1. Ti2Ta4Nb (P-1): r²SCAN plasma energy 4.52 eV, v_F,rms 3.30 ×10⁵ m/s, product of resistivity and mean free path 8.74 ×10⁻¹⁶ Ω m², minimum plasma frequency 4.37 eV, max. plasma freq. 4.71 eV, ρλ along the most favorable axis 8.19 ×10⁻¹⁶ Ω m²